DFT results

When the band of the antisymmetric Si-H stretch of SiH2 bonded to two Ge (one mode per cell) at the reacting site after the step SiH2(g) → SiH2* (at neighbouring atoms of two dimers in one row (bare Ge and bare Ge)) on clean Si(001)-2×1 (2.4 nm² cell) is calculated with rev-vdW-DF2 (remark: not checked against measurements; the product may have lower forms), the infrared intensity I⊥ (per cell, field perpendicular to the surface plane) is 35 km/mol.
When the band of the antisymmetric N-H stretch of hydrogen-bonded NH2 bonded to Si (one mode per cell) at the reacting site before the step N-MoF5* + N2H4 → N-MoF4(NHNH2)* + HF (earlier: MoF6 binds at N-H and loses F as HF; one surface proton had also moved) on β-Si₃N₄(0001) covered with NH₂ (6.0 nm⁻²) and NH (6.0 nm⁻²) (1.5 nm² cell) is calculated with r2SCAN+rVV10 (remark: not checked against measurements), the infrared intensity I⊥ (per cell, field perpendicular to the surface plane) is 10 km/mol.
We ran rev-vdW-DF2 on the band of the symmetric C-H stretch of CH3 bonded to N (2 modes per cell) at the reacting site after the step O-H* + SiMe2(NMe2)2 → O-SiMe2(NMe2)* + HNMe2 on hydroxylated (0001) surface of α-Al₂O₃ at a bridging OH coverage of 15.3 nm⁻² (1.4 nm² cell) (remark: not checked against measurements; the product may have lower forms) and found that its infrared intensity I⊥ (per cell, field perpendicular to the surface plane) is 180 km/mol.
We ran PBEsol on the band of the bend of SiH bonded to three Ge (mixed with the bend of SiH bonded to two Ge and Si; 2 modes per cell) at the reacting site before the step Si-H* + Hf(NMe2)4 → Si-Hf(NMe2)3* + HNMe2 on Si₀.₅Ge₀.₅(100)-(2×1) with the single dangling bond of every dimer atom passivated by H (1.2 nm² cell) (remark: not checked against measurements; one random arrangement of the alloy) and found that its infrared intensity I⊥ (per cell, field perpendicular to the surface plane) is 0.0 km/mol.
When the band of the umbrella of CH3 bonded to Si (12 modes per cell) on silylated α-cristobalite SiO₂(101) (OSiMe3 coverage 2.4 nm⁻², OH coverage 2.4 nm⁻²) (1.6 nm² cell) is calculated with rev-vdW-DF2 (remark: not checked against measurements; one of several forms of this termination), the infrared intensity I⊥ (per cell, field perpendicular to the surface plane) is 65 km/mol.
We ran PBEsol on the band of the rock of NH2 bonded to Al (mixed with the Al-N stretch of NH2 bonded to Al; motion of the slab's own bonds; 7 modes per cell) at the reacting site before the step N-H* + HfCl4 → N-HfCl3* + HCl on (101̄0) surface of AlN with one NH₂ group bonded to each outermost aluminum and one hydrogen atom to each outermost nitrogen (0.9 nm² cell) (remark: not checked against measurements) and found that its infrared intensity I⊥ (per cell, field perpendicular to the surface plane) is 66 km/mol.
When the band of the scissor of OH2 bonded to Zr (3 modes per cell) on OH-covered monoclinic ZrO₂(1̄11) (2.3 terminal OH nm⁻², 2.3 bridging OH nm⁻², 2.3 H₂O nm⁻²) (1.3 nm² cell) is calculated with rev-vdW-DF2 (remark: not checked against measurements), the infrared intensity I⊥ (per cell, field perpendicular to the surface plane) is 12 km/mol.
We ran PBEsol on the band of the O-H stretch of OH bonded to two Hf (one mode per cell) at the reacting site before the step O-HfCl3* + H2O → O-HfCl2(OH)* + HCl (earlier: HfCl4 binds at O-H and loses Cl as HCl) on HfO₂(1̄11) (monoclinic, hydroxylated, terminal OH 2.3/nm², bridging OH 2.3/nm²) (1.3 nm² cell) (remark: not checked against measurements; rough, from few k-points) and found that its absolute IR intensity A per cell (E ∥ surface, both directions summed) is 210 km/mol.